## Ag2CrO2 in P-3m1
DFT-PBEsol results
formation energy from the elements: -1.10 eV per atom

## BiSeO in I4/mmm
DFT-HSE06 results
formation energy from the elements: -0.75 eV per atom